{"formula": "tetragonal AlGe", "sg": "P4/mmm, tetragonal", "xc": "r²SCAN", "E_f [eV/atom]": 0.32}
{"formula": "orthorhombic CrNiO4", "sg": "Cmcm, orthorhombic", "xc": "r²SCAN", "E_f [eV/atom]": -1.65}
{"formula": "orthorhombic Ru2MgTe5", "sg": "Pnnm, orthorhombic", "xc": "r²SCAN+rVV10", "E_f [eV/atom]": -0.41}
{"formula": "Au5Ge2As3", "sg": "P21", "xc": "r²SCAN+rVV10", "E_f [eV/atom]": -0.02}
{"formula": "orthorhombic Ni2TcB2", "sg": "Pnnm, orthorhombic", "xc": "r²SCAN", "E_f [eV/atom]": -0.28}
{"formula": "NaRh2NbO6", "sg": "R3", "xc": "r²SCAN", "E_f [eV/atom]": -1.77}
{"formula": "monoclinic Mo4Li3O5N3", "sg": "Cm, monoclinic", "xc": "r²SCANh", "E_f [eV/atom]": -1.43}
{"formula": "orthorhombic SnIn2O2", "sg": "Pbcm, orthorhombic", "xc": "r²SCAN+rVV10", "E_f [eV/atom]": -1.23}
{"formula": "triclinic Ga2SiS5", "sg": "P-1, triclinic", "xc": "r²SCAN+rVV10", "E_f [eV/atom]": -0.74}
{"formula": "trigonal Al2Cs24Si2Sb6P6Te", "sg": "P-3, trigonal", "xc": "r²SCAN", "E_f [eV/atom]": -0.61}
{"formula": "orthorhombic Al2ZnBaS5", "sg": "Pna21, orthorhombic", "xc": "r²SCAN", "E_f [eV/atom]": -1.50}
{"formula": "monoclinic Zn2CuO3", "sg": "C2/c, monoclinic", "xc": "r²SCAN", "E_f [eV/atom]": -1.21}
{"formula": "monoclinic TaScLuLiO6", "sg": "Pc, monoclinic", "xc": "r²SCAN", "E_f [eV/atom]": -3.40}
{"formula": "trigonal BeS2C2N2", "sg": "P3m1, trigonal", "xc": "r²SCAN+rVV10", "E_f [eV/atom]": 0.06}
{"formula": "WMo4ReC6", "sg": "P-62m", "xc": "r²SCAN", "E_f [eV/atom]": -0.15}
{"formula": "orthorhombic RuBiF7", "sg": "Pnma, orthorhombic", "xc": "r²SCAN+rVV10", "E_f [eV/atom]": -2.25}